Computed values

| Crystal | Symmetry | Functional | Result |
|---|---|---|---|
| BrF₂ | P1, No. 1 | r2SCAN+rVV10 | calculated density 3.59 g/cm^3; E_coh per atom 1.89 eV per atom |
| Cs3Cl3F4 | I4/mcm | r²SCAN | total magnetic moment per atom 0.0 μB/atom |